GGA-PBE gives AuCu3-type YTl3 in Pm-3m (remark: doubtful) a density of states within about 0.2 eV of the Fermi energy of 0.497 states/eV per atom.
GGA-PBE predicts that Pb3Si5 in Amm2 (constrained to the Sn3Si5 lattice) has a density of states within about 0.2 eV of the Fermi energy of 0.199 states/eV per atom.
GGA-PBEsol predicts that SnPbSTe in R3m (constrained to the HgPbSTe lattice) has a density of states within about 0.2 eV of the Fermi energy of 0.365 states/eV per atom and a Fermi velocity averaged over the Fermi surface of 3.908 10⁵ m/s.
GGA-PBEsol predicts that PtCoNi2Si4 in Pm (under uniaxial strain of -0.8% in the [010] direction) has a density of states within about 0.2 eV of the Fermi energy of 0.273 states/eV per atom, an energy difference ΔE with respect to the unstrained lattice of 0.310 meV per atom and a uniaxial stress (tension positive) of -0.711 GPa.